Computed values

| Formula | System | Theory | Remark | Result |
|---|---|---|---|---|
| amorphous indium gallium zinc oxide with an atomic ratio of In:Ga:Zn = 2:1:2 | In atom (bonded to 6 O; to 5 O without the defect; 2.65 Å from the defect) at interstitial H (charge -1; as a hydroxyl; nearest metals In at 2.7 Å, Zn at 2.7 Å, Zn at 2.7 Å, Ga at 2.9 Å and Zn at 3.0 Å) | LAK on r2SCAN geometries | such values missed their lab check, which had only other elements; a learned potential made the glass; metals trap two of the electrons, and in HSE06 such forms are almost never as stable as charge +1; includes a lasting rearrangement of the glass | ¹¹⁵In C_Q -198 MHz |
| a-In-Zn-O (cation ratio In:Zn = 2:1) | In atom (bonded to 5 O; 2.71 Å from the defect) at interstitial H (charge -1; as a hydroxyl; nearest metals Zn at 2.5 Å, Zn at 2.6 Å, In at 2.7 Å, In at 2.8 Å and In at 2.9 Å) | LAK on r2SCAN geometries | such values missed their lab check, which had only other elements; a learned potential made the glass; metals trap two of the electrons, and in HSE06 such forms are almost never as stable as charge +1; includes a lasting rearrangement of the glass | ¹¹⁵In C_Q 174 MHz |
| amorphous indium gallium zinc oxide with an atomic ratio of In:Ga:Zn = 5:1:6 | In atom (bonded to 6 O; 3.82 Å from the defect) at an O vacancy holding two H (charge +2; as one H on metal and a hydroxyl; the missing O was bonded to 1 In and 2 Zn; nearest metals Zn at 1.9 Å, Zn at 2.0 Å, In at 2.2 Å, Zn at 2.7 Å and Zn at 3.1 Å) | r2SCAN | such values missed their lab check, which had only other elements; a learned potential made the glass | ¹¹⁵In C_Q 107 MHz; quadrupolar asymmetry parameter η_Q 0.46 |
| amorphous In-Ga-Zn oxide (In:Ga:Zn = 4:1:1) | In atom (bonded to 6 O; 3.92 Å from the defect) at an O vacancy (charge 0; the missing O was bonded to 2 In, 1 Ga and 1 Zn; nearest metals Zn at 1.7 Å, Ga at 2.0 Å, In at 2.4 Å, In at 2.6 Å and Ga at 3.2 Å) | HSE06 on r2SCAN geometries | such values missed their lab check, which had only other elements; a learned potential made the glass | ¹¹⁵In C_Q 143 MHz |
| a-In-Zn-O (cation ratio In:Zn = 1:2) | In atom (bonded to 5 O; to 6 O without the defect; 3.86 Å from the defect) at interstitial H (charge -1; as a hydroxyl; nearest metals Zn at 2.4 Å, Zn at 2.5 Å, In at 2.9 Å, Zn at 3.0 Å and In at 3.1 Å) | LAK on r2SCAN geometries | such values missed their lab check, which had only other elements; a learned potential made the glass; it may ionize in a larger cell; metals trap two of the electrons, and in HSE06 such forms are almost never as stable as charge +1; includes a lasting rearrangement of the glass | ¹¹⁵In C_Q 157 MHz |
| a-In-Ga-O (cation ratio In:Ga = 2:1) | In atom (bonded to 7 O; 2.85 Å from the defect) at interstitial H (charge +1; as a hydroxyl; nearest metals In at 2.5 Å, In at 2.5 Å, In at 2.6 Å, In at 2.9 Å and Ga at 3.0 Å) | r2SCAN | such values missed their lab check, which had only other elements; a learned potential made the glass | ¹¹⁵In C_Q -159 MHz; quadrupolar asymmetry parameter η_Q 0.84 |
| amorphous indium gallium zinc oxide with an atomic ratio of In:Ga:Zn = 3:1:1 | In atom (neighbours O at 2.02, 2.08, 2.14 and 2.27 Å; nearest metal In at 3.11 Å; 3.53 Å from the defect) at an O vacancy (charge +2; the missing O was bonded to 2 In and 2 Zn; nearest metals In at 2.0 Å, In at 2.2 Å, Zn at 2.6 Å, Zn at 2.9 Å and Zn at 3.1 Å) | r2SCAN | such values missed their lab check, which had only other elements; a learned potential made the glass; includes a lasting rearrangement of the glass; the sign means little, as η is near 1 | ¹¹⁵In C_Q -346 MHz; quadrupolar asymmetry parameter η_Q 0.96 |
| amorphous In-Ga-Zn oxide (In:Ga:Zn = 5:1:3) | In atom (bonded to 5 O; 2.57 Å from the defect) at interstitial H (charge -1; as a hydroxyl; nearest metals Zn at 2.6 Å, Zn at 2.6 Å, In at 2.6 Å, In at 2.6 Å and Ga at 2.7 Å) | HSE06 on r2SCAN geometries | such values missed their lab check, which had only other elements; a learned potential made the glass; metals trap two of the electrons, and in HSE06 such forms are almost never as stable as charge +1; includes a lasting rearrangement of the glass; the sign means little, as η is near 1 | ¹¹⁵In C_Q 182 MHz |
| amorphous indium gallium zinc oxide with an atomic ratio of In:Ga:Zn = 2:1:3 | In atom (bonded to 6 O at 2.06 to 2.63 Å), no defects, quench #3 | HSE06 on r2SCAN geometries | such values missed their lab check, which had only other elements; a learned potential made the glass; the sign means little, as η is near 1 | ¹¹⁵In C_Q 342 MHz |
| amorphous In-Ga-Zn oxide (In:Ga:Zn = 1:1:2) | In atom (bonded to 6 O; 3.71 Å from the defect) at interstitial H (charge -1; as a hydroxyl; nearest metals Zn at 2.2 Å, In at 2.4 Å, Zn at 2.4 Å, Zn at 2.7 Å and Zn at 3.0 Å) | LAK on r2SCAN geometries | such values missed their lab check, which had only other elements; a learned potential made the glass; it may ionize in a larger cell; metals trap two of the electrons, and in HSE06 such forms are almost never as stable as charge +1 | ¹¹⁵In C_Q 127 MHz |
| amorphous indium gallium zinc oxide with an atomic ratio of In:Ga:Zn = 3:2:1 | In atom (neighbours O at 2.13, 2.15, 2.16, 2.20 and 2.22 Å; H at 1.88 Å; nearest metal Ga at 3.08 Å; 1.88 Å from the defect) at an O vacancy holding two H (charge +2; as one H on metal and a hydroxyl; the missing O was bonded to 2 In and 1 Ga; nearest metals In at 2.0 Å, In at 2.1 Å, Ga at 2.8 Å, Ga at 3.0 Å and Ga at 3.4 Å) | LAK on r2SCAN geometries | such values missed their lab check, which had only other elements; a learned potential made the glass; the sign means little, as η is near 1 | ¹¹⁵In C_Q 113 MHz; quadrupolar asymmetry parameter η_Q 0.92 |
| a-In-Ga-O (cation ratio In:Ga = 1:5) | In atom (bonded to 6 O; to 5 O without the defect; 3.48 Å from the defect) at an O vacancy (charge +2; the missing O was bonded to 3 Ga; nearest metals Ga at 1.8 Å, Ga at 2.3 Å, Ga at 2.4 Å, Ga at 2.5 Å and In at 3.5 Å) | r2SCAN | such values missed their lab check, which had only other elements; a learned potential made the glass | ¹¹⁵In C_Q 186 MHz; quadrupolar asymmetry parameter η_Q 0.74 |
| amorphous In-Ga oxide (In:Ga = 3:1) | In atom (bonded to 6 O at 2.13 to 2.35 Å), defect-free, quenched sample 6 | HSE06 on r2SCAN geometries | such values missed their lab check, which had only other elements; a learned potential made the glass | ¹¹⁵In C_Q 82 MHz |
| a-In-Zn-O (cation ratio In:Zn = 5:1) | In atom (bonded to 5 O; to 6 O without the defect; 3.01 Å from the defect) at an O vacancy (charge 0; the missing O was bonded to 2 In and 1 Zn; nearest metals Zn at 1.7 Å, In at 2.1 Å, In at 2.5 Å, Zn at 2.7 Å and In at 3.0 Å) | r2SCAN | such values missed their lab check, which had only other elements; a learned potential made the glass; it may ionize in a larger cell | ¹¹⁵In C_Q 177 MHz; quadrupolar asymmetry parameter η_Q 0.27 |
| amorphous In-Ga oxide (In:Ga = 1:1) | In atom (bonded to 6 O and 1 H; to 5 O without the defect; 2.15 Å from the defect) at interstitial H (charge -1; as H on metal; nearest metals In at 1.8 Å, In at 2.1 Å, Ga at 2.7 Å, In at 3.2 Å and Ga at 3.4 Å) | HSE06 on r2SCAN geometries | such values missed their lab check, which had only other elements; a learned potential made the glass; usually not the lowest form at this charge; includes a lasting rearrangement of the glass | ¹¹⁵In C_Q 188 MHz |
| amorphous indium gallium zinc oxide with an atomic ratio of In:Ga:Zn = 1:4:1 | In atom (bonded to 5 O at 2.04 to 2.51 Å), no defects, quench #3 | HSE06 on r2SCAN geometries | such values missed their lab check, which had only other elements; a learned potential made the glass | ¹¹⁵In C_Q -312 MHz |
| amorphous indium gallium zinc oxide with an atomic ratio of In:Ga:Zn = 2:1:1 | In atom (bonded to 5 O and 1 H; to 6 O without the defect; 1.97 Å from the defect) at an O vacancy holding one H (charge +1; as H on metal; the missing O was bonded to 1 In, 2 Ga and 1 Zn; nearest metals Ga at 1.8 Å, Zn at 1.8 Å, In at 2.2 Å, Ga at 2.9 Å and In at 3.7 Å) | HSE06 on r2SCAN geometries | such values missed their lab check, which had only other elements; a learned potential made the glass | ¹¹⁵In C_Q 233 MHz |
| amorphous indium gallium zinc oxide with an atomic ratio of In:Ga:Zn = 10:1:1 | In atom (neighbours O at 2.09, 2.11, 2.19, 2.25, 2.26 and 2.37 Å; nearest metal Zn at 3.05 Å; 3.0 Å from the defect) at interstitial H (charge +1; as a hydroxyl; nearest metals Zn at 2.5 Å, In at 2.8 Å, In at 2.9 Å, In at 2.9 Å and In at 3.0 Å) | HSE06 on r2SCAN geometries | such values missed their lab check, which had only other elements; a learned potential made the glass | ¹¹⁵In C_Q -169 MHz; quadrupolar asymmetry parameter η_Q 0.52 |
| amorphous indium gallium zinc oxide with an atomic ratio of In:Ga:Zn = 2:3:1 | In atom (bonded to 6 O at 2.08 to 2.28 Å), no defects, quench #4 | HSE06 on r2SCAN geometries | such values missed their lab check, which had only other elements; a learned potential made the glass | ¹¹⁵In C_Q 222 MHz |
| amorphous In2O3 | In atom (bonded to 6 O at 2.12 to 2.41 Å), defect-free, quenched sample 6 | HSE06 on r2SCAN geometries | such values missed their lab check, which had only other elements; a learned potential made the glass | ¹¹⁵In C_Q 144 MHz |
| a-In-Ga-O (cation ratio In:Ga = 1:2) | In atom (bonded to 5 O; 3.64 Å from the defect) at interstitial H (charge +1; as a hydroxyl; nearest metals Ga at 2.4 Å, Ga at 2.5 Å, In at 2.5 Å, Ga at 2.6 Å and In at 2.8 Å) | HSE06 on r2SCAN geometries | such values missed their lab check, which had only other elements; a learned potential made the glass | ¹¹⁵In C_Q -103 MHz |
| InGaZnO₄ in the amorphous phase | In atom (bonded to 5 O; 2.91 Å from the defect) at an O vacancy holding one H (charge -1; as H on metal; the missing O was bonded to 3 In; nearest metals In at 1.7 Å, In at 1.8 Å, In at 2.2 Å, Zn at 3.1 Å and In at 3.2 Å) | HSE06 on r2SCAN geometries | such values missed their lab check, which had only other elements; a learned potential made the glass; it may ionize in a larger cell; metals trap two of the electrons, and in HSE06 such forms are almost never as stable as charge +1 | ¹¹⁵In C_Q -239 MHz |
| amorphous In-Ga-Zn oxide (In:Ga:Zn = 1:2:1) | In atom (bonded to 5 O; 3.96 Å from the defect) at interstitial H (charge +1; as a hydroxyl; nearest metals Ga at 2.5 Å, Ga at 2.5 Å, Zn at 2.9 Å, In at 3.0 Å and In at 4.0 Å) | HSE06 on r2SCAN geometries | such values missed their lab check, which had only other elements; a learned potential made the glass; includes a lasting rearrangement of the glass; the sign means little, as η is near 1 | ¹¹⁵In C_Q -156 MHz |
| amorphous indium gallium zinc oxide with an atomic ratio of In:Ga:Zn = 1:3:6 | In atom (bonded to 5 O at 2.08 to 2.28 Å), no defects, quench #8 | r2SCAN | such values missed their lab check, which had only other elements; a learned potential made the glass | ¹¹⁵In C_Q 100 MHz; quadrupolar asymmetry parameter η_Q 0.71 |